Computed values

a single Pd-for-Si substitution 0.6 Å under the mixed Co–Si termination of CoSi(100) was studied in RPBE on rescaled rev-vdW-DF2 geometries (remark: the same calculation in rev-vdW-DF2 missed its lab check on pure metals), where its segregation energy relative to the equivalent site 4.4 Å below the surface (negative if this site is favored) equals -0.57 eV.
Within BEEF-vdW on rescaled rev-vdW-DF2 geometries, S_Ti defect at a depth of 1.3 Å in Si-terminated C49-TiSi2(021) (axes a < c < b, S relaxes off the site) (remark: the same calculation in rev-vdW-DF2 missed its lab check on pure metals; the real surface would probably be partly covered by its own adatoms; metastable, as the impurity lies lower away from the site; reference state: metastable, as a structure with a displaced host atom lies lower) is found to have a segregation energy relative to the equivalent site 4.5 Å below the surface (negative if this site is favored) of -1.94 eV.
Within PBEsol on rescaled r2SCAN geometries (VASP), interstitial C at the coherent twin boundary on (111) in Ag [Fm-3m] (remark: not checked against measurements) is found to have a defect–fault interaction energy at the energetically preferred fault site, negative if attractive of -0.105 eV.
Ru solute atom at an Os lattice site near the I2 SF on (0001) of hexagonal Os [#194] was studied in RPBE on r2SCAN geometries (remark: not checked against measurements), where its segregation energy at the site closest to the fault plane (negative = bound) equals -0.039 eV.
Within PBEsol on rescaled r2SCAN geometries (VASP), Al on C's site at the intrinsic stacking fault on (111) in C [Fd-3m] (charge 0, with its carrier, as in a heavily doped crystal) (remark: not checked against measurements) is found to have a segregation energy at the site closest to the fault plane (negative = bound) of -0.657 eV.
Within r2SCAN+rVV10 on rescaled rev-vdW-DF2 geometries, Pd replacing one Ni atom at a depth of 0.7 Å in Ni-terminated δ-Ni2Si(100) (axes chosen so that b < a < c) (remark: the same calculation in rev-vdW-DF2 missed its lab check on pure metals) is found to have a segregation energy relative to the equivalent site 3.8 Å below the surface (negative if this site is favored) of -0.54 eV.
Ge-site O at the (111) ISF in cubic Ge [#227] (defect charge of 0) was studied in HSE06 on r2SCAN geometries (VASP) (remark: not checked against measurements), where its segregation energy at the site closest to the fault plane (negative = bound) equals -0.121 eV.
Ru_Zr at the (111) CTB with a cation twin plane in cubic ZrN [#225] was studied in RPBE on r2SCAN geometries (remark: not checked against measurements; the reference site may not be converged; a lower structure may be missing), where its segregation energy at the site closest to the fault plane (negative = bound) equals -0.435 eV.
Ta substituting for one N atom 0.8 Å below the N-terminated (10-11) surface of TaN in the ε phase (structural relaxation displaces tantalum from the site) was studied in BEEF-vdW on rescaled rev-vdW-DF2 geometries (remark: the same calculation in rev-vdW-DF2 missed its lab check on pure metals; reference state: metastable, as a structure with a displaced host atom lies over 1 eV lower), where its segregation energy relative to the equivalent site 4.8 Å below the surface (negative if this site is favored) equals -6.99 eV.
Within PBEsol on r2SCAN geometries, Cu_Hf at the (111) CTB with a cation twin plane in cubic HfN [#225] (remark: not checked against measurements; the reference site may not be converged; a lower structure may be missing) is found to have a segregation energy at the site closest to the fault plane (negative = bound) of 0.692 eV and a segregation energy at the lowest-energy site near the fault (negative = bound) of 0.073 eV.
Sulfur substituting for carbon at a (0001) quadruple Shockley-type stacking fault, (4,4) in Zhdanov notation, in hexagonal SiC [#186] (4H polytype, Zhdanov notation read towards the Si face, charge state 0) was studied in HSE06 on r2SCAN geometries (VASP) (remark: not checked against measurements; the charge may not stay on the guest; a lower structure may be missing), where its segregation energy at the site closest to the fault plane (relative to the bulk hexagonal site, negative if bound) equals -0.273 eV and its E_seg (lowest-energy site near the SF vs. bulk h site, negative = bound) equals -0.584 eV.
Ga_Al in NiAl(100) (Al termination, depth 2.9 Å) was studied in r2SCAN+rVV10 on rescaled rev-vdW-DF2 geometries (remark: the same calculation in rev-vdW-DF2 missed its lab check on pure metals), where its segregation energy relative to the equivalent site 5.7 Å below the surface (negative if this site is favored) equals 0.01 eV.